{"compound": "Heusler GaFeCo2", "method": "r2SCAN", "max. phonon frequency [cm^-1]": 301, "mean vibrational frequency [cm^-1]": 218, "Debye temperature θD from the average phonon frequency [K]": 418, "largest phonon band gap [cm^-1]": 0, "zero-point vibrational energy (ZPVE) [meV per atom]": 40.5, "cv at 298 K [kJ/(kg K)]": 0.372}
{"compound": "monoclinic HfSe3 (hafnium triselenide)", "space_group": "P21/m", "method": "r2SCAN and r2SCAN+rVV10", "max. polar LO freq. [cm^-1]": 294}